DFT results

- t-HfO2 (110) slab in vacuum (P42/nmc, 8 cation layers), Miller indices referred to a 3.6 × 3.6 × 5.2 Å cell, 2 H2O adsorbed per 26 Å² surface cell on each side: r2SCAN+rVV10 (remark: not checked against measurements; only metastable; rough) energy of a triplet state above the singlet 5.7 eV
- a free-standing (110) film of 3 cation layers cut from rock salt (Fm-3m) ZnO, bare: r2SCAN+rVV10 (remark: not checked against measurements; unsure, as the film's gap is nearly or fully closed in r2SCAN+rVV10; only metastable; rough) energy of a triplet state above the singlet 2.2 eV